First-principles data

r2SCAN+rVV10 predicts that Ba₃In₂As₄ (C2/c, monoclinic) (for T = 600 K) has a median mean free path Λ of thermal energy carriers of 14 nm, a median group speed of heat-conducting phonon modes of 1.8 km s⁻¹ and a median relaxation time τ of the heat carriers of 6.9 ps.